Computed values

Pd8Cu (space group I4/mmm, no. 139) was studied in r2SCAN, where its optical absorption per unit volume of a small spherical particle in water between 400 and 700 nm equals 15 μm²/μm³ and its optical absorption per unit volume of a small spherical particle in water between 700 and 1350 nm equals 3.0 μm²/μm³.

Within r2SCAN, Ni4IrGa5 (space group P4/mmm, no. 123) is found to have an optical absorption per unit volume of a small spherical particle in water between 400 and 700 nm of 21 μm²/μm³ and an optical absorption per unit volume of a small spherical particle in water between 700 and 1350 nm of 8.0 μm²/μm³.

Within r2SCAN, Ir2CuZn8 (space group Immm, no. 71) is found to have an optical absorption per unit volume of a small spherical particle in water between 400 and 700 nm of 17 μm²/μm³ and an optical absorption per unit volume of a small spherical particle in water between 700 and 1350 nm of 4.9 μm²/μm³.

TmFe2O4 (space group C2/m) was studied in r2SCAN+U, where its optical absorption per unit volume of a small spherical particle in water between 400 and 700 nm equals 3.4 μm²/μm³ and its optical absorption per unit volume of a small spherical particle in water between 700 and 1350 nm equals 9.1 μm²/μm³.

Au2SbF8 (space group C2/m, no. 12) was studied in r2SCAN+rVV10, where its optical absorption per unit volume of a small spherical particle in water between 400 and 700 nm equals 9.5 μm²/μm³ and its optical absorption per unit volume of a small spherical particle in water between 700 and 1350 nm equals 17 μm²/μm³.

Cu3AgZn2 (space group C2/m) was studied in r2SCAN, where its optical absorption per unit volume of a small spherical particle in water between 400 and 700 nm equals 27 μm²/μm³ and its optical absorption per unit volume of a small spherical particle in water between 700 and 1350 nm equals 0.63 μm²/μm³.

La8ZnAl2 (space group Immm, no. 71) was studied in r2SCAN, where its optical absorption per unit volume of a small spherical particle in water between 400 and 700 nm equals 15 μm²/μm³ and its optical absorption per unit volume of a small spherical particle in water between 700 and 1350 nm equals 3.5 μm²/μm³.

Y2PtAu (space group P2_1/m, no. 11) was studied in r2SCAN, where its optical absorption per unit volume of a small spherical particle in water between 400 and 700 nm equals 25 μm²/μm³ and its optical absorption per unit volume of a small spherical particle in water between 700 and 1350 nm equals 5.8 μm²/μm³.

Within r2SCAN, YNi3P2 (space group C2/m, no. 12) is found to have an optical absorption per unit volume of a small spherical particle in water between 400 and 700 nm of 18 μm²/μm³ and an optical absorption per unit volume of a small spherical particle in water between 700 and 1350 nm of 7.8 μm²/μm³.

Ag6Al (space group R-3, no. 148) was studied in r2SCAN, where its optical absorption per unit volume of a small spherical particle in water between 400 and 700 nm equals 31 μm²/μm³ and its optical absorption per unit volume of a small spherical particle in water between 700 and 1350 nm equals 1.0 μm²/μm³.

Within r2SCAN, RuRh (space group P-3m1, no. 164) is found to have an optical absorption per unit volume of a small spherical particle in water between 400 and 700 nm of 5.9 μm²/μm³ and an optical absorption per unit volume of a small spherical particle in water between 700 and 1350 nm of 2.3 μm²/μm³.

Sc2MgCrC (space group P4/mmm, no. 123) was studied in r2SCAN, where its optical absorption per unit volume of a small spherical particle in water between 400 and 700 nm equals 17 μm²/μm³ and its optical absorption per unit volume of a small spherical particle in water between 700 and 1350 nm equals 5.1 μm²/μm³.

YPd5Ag2 (space group I4/mmm, no. 139) was studied in r2SCAN, where its optical absorption per unit volume of a small spherical particle in water between 400 and 700 nm equals 16 μm²/μm³ and its optical absorption per unit volume of a small spherical particle in water between 700 and 1350 nm equals 4.9 μm²/μm³.

Within r2SCAN+rVV10, BaSn4Sb2 (space group R-3m, no. 166) is found to have an optical absorption per unit volume of a small spherical particle in water between 400 and 700 nm of 10 μm²/μm³ and an optical absorption per unit volume of a small spherical particle in water between 700 and 1350 nm of 3.0 μm²/μm³.

KI4 (space group P1, no. 1) was studied in r2SCAN+rVV10, where its optical absorption per unit volume of a small spherical particle in water between 400 and 700 nm equals 23 μm²/μm³ and its optical absorption per unit volume of a small spherical particle in water between 700 and 1350 nm equals 14 μm²/μm³.

Sr3Pt2Ga9 (space group Immm) was studied in r2SCAN, where its optical absorption per unit volume of a small spherical particle in water between 400 and 700 nm equals 16 μm²/μm³ and its optical absorption per unit volume of a small spherical particle in water between 700 and 1350 nm equals 4.8 μm²/μm³.